Computed values

wurtzite CdSe [P6₃mc], F interstitial defect / r2SCAN+rVV10 with HSE06 band edges (remark: a lower state may be missing; a charge may not be stable; a further charge may be stable) / highest thermodynamically stable charge state 1 e / q_min (lowest stable charge state) -1 e
initially clean Cu(110) after adsorption of 5.6 H atoms per nm², reaction 1/2 H2(g) → H(surface), lateral cell area of 0.72 nm² / r2SCAN+rVV10 (remark: this method missed its lab check) / average reaction energy from zero to this coverage -0.31 eV / interval-averaged reaction energy (coverage from 2.8/nm² to the current coverage) -0.31 eV
baddeleyite-type HfO₂, C–C complex (C_O–C_O), charge 0, at a 4-fold site of O and a 3-fold site of O, C1 symmetry, local vibrational mode: the only one, mainly a stretch of C-C / DFT-r2SCAN (remark: its lab check passed, but had no case like this) / harm. freq. 1327 cm-1 / harmonic vibrational frequency with carbon-13 substituted for both of the defect's carbon-12 atoms 1275 cm-1
rutile TiO₂ with 2 Ti replaced by Ga and 1 oxygen vacancy in a supercell of 12 formula units, lowest arrangement found, stress-free, space group Pmm2, the ideal rutile cell's axes a ≤ b / PBEsol on r2SCAN+rVV10 geometries (remark: this method missed its lab check) / electronic dielectric constant along a 6.37 / ion-clamped dielectric constant along b 6.37 / high-frequency relative permittivity parallel to the c axis 7.62
single gas-phase pair of neutral Ar and V atoms, lowest electronic state found, head-on collision, vs. center-of-mass energy / scalar-relativistic MP2 (remark: not checked against measurements) / r_min(E = 1 eV) 2.096 angstrom / r_min(E = 3 eV) 1.842 angstrom / r_min(E = 10 eV) 1.542 angstrom / r_min(E = 30 eV) 1.249 angstrom / r_min(E = 100 eV) 0.936 angstrom / r_min(E = 300 eV) 0.709 angstrom
Ba-doped polar orthorhombic ZrO₂ (Pca2₁) with Ba on 3.12% of cation sites and charge-compensating vacancies on 1.56% of O sites, (111)-oriented film at -3% epitaxial strain, biaxial, one Zr₃₁BaO₆₃ special quasirandom structure, uniform switching through the t-phase / HSE06 on r2SCAN+rVV10 geometries (remark: not checked against measurements; the tetragonal structure is distorted; the reversed state isn't stable) / energy barrier to the tetragonal phase 10.2 meV per formula unit
Ba-doped polar orthorhombic Hf₀.₅Zr₀.₅O₂ (Pca2₁) with Ba on 6.25% of cation sites and charge-compensating vacancies on 3.12% of O sites, (111)-oriented film at -2% biaxial strain, single Hf₁₅Zr₁₅Ba₂O₆₂ special quasirandom structure / r2SCAN+rVV10 / average Z*_Born(Ba) 2.87 e / average Z*_Born(Hf) 5.21 e / average Z*_Born(Zr) 5.28 e / average Z*_Born(O) -2.63 e
the fourth transition state in the aqueous cleavage of the Si-N bond of Si(NH2)2-NH in the ring Si(NH2)2NH(SiH2NH)2 (a cluster model of silicon nitride) by acid hydrolysis with H3O⁺, 3 further explicit waters, etchant at 1 mol/L, associative path; at this point: H transfer / B3LYP-D4/C-PCM / length of the Si–N bond to the leaving group 1.905 angstrom / magnitude of the imaginary frequency ν‡ 398 cm-1